DFT results

| crystal | space group | case | functional | result |
|---|---|---|---|---|
| orthorhombic Nb<sub>2</sub>SrO<sub>4</sub> | #57 | at 300 K | r2SCAN | lattice contribution to the thermal conductivity parallel to a 29 W m-1 K-1; lattice contribution to the b-axis thermal conductivity 8.8 W m-1 K-1; lattice thermal conductivity along the c axis 25 W m-1 K-1 |
| orthorhombic Tm<sub>2</sub>SrO<sub>4</sub> | #62 | at 600 K | r2SCAN | lattice contribution to the thermal conductivity parallel to a 2.2 W m-1 K-1; lattice contribution to the b-axis thermal conductivity 4.8 W m-1 K-1; lattice thermal conductivity along the c axis 2.1 W m-1 K-1 |
| monoclinic Tm<sub>3</sub>NdS<sub>6</sub> | #11 | at 600 K | r2SCAN | phonon thermal conductivity (κ<sub>ph</sub>) 1.8 W m-1 K-1; lattice thermal conductivity without isotope scattering 1.8 W m-1 K-1; κ<sub>ph</sub> with boundary scattering for 100 nm grains 1.4 W m-1 K-1; lattice thermal diffusivity (D<sub>lat</sub>) 1.0 mm²/s; C<sub>V</sub>/V 1.77 MJ/(m³ K); heat-capacity-weighted relative anharmonic linewidth (% of phonon frequency) 3.7 |
| Mg2FeRuO6 | R3 | at 300 K | r2SCAN+U | phonon thermal conductivity (κ<sub>ph</sub>) 11 W m-1 K-1; lattice thermal conductivity without isotope scattering 11 W m-1 K-1; κ<sub>ph</sub> with boundary scattering for 100 nm grains 6.7 W m-1 K-1; lattice thermal diffusivity (D<sub>lat</sub>) 3.8 mm²/s; C<sub>V</sub>/V 3.01 MJ/(m³ K); heat-capacity-weighted relative anharmonic linewidth (% of phonon frequency) 1.3 |